Pb4HgSe5 in I4/mmm by PET-OMat-S (machine-learned potential) => elastic constant C44 12.74 GPa, Poisson's ratio (Hill average) 0.303
trigonal InGaP$_2$ in P3m1, trigonal, on the lattice of InGaAs2 by PET-OMat-S (machine-learned potential) => elastic constant C44 29.43 GPa, Poisson's ratio (Hill average) 0.123, longitudinal speed of sound in a polycrystal 4.487 km/s, transverse speed of sound in a polycrystal 2.941 km/s, elastic Debye temperature 320.7 K
trigonal NbSiC$_2$ in P3m1, trigonal by PET-OMat-S (machine-learned potential) => elastic constant C44 21.64 GPa, Poisson's ratio (Hill average) 0.357
NbRh3 in Pm-3m, at 7.5 GPa by PBEsol => elastic constant C44 222.1 GPa, Poisson's ratio (Hill average) 0.261, longitudinal speed of sound in a polycrystal 6.816 km/s, transverse speed of sound in a polycrystal 3.875 km/s, elastic Debye temperature 533.8 K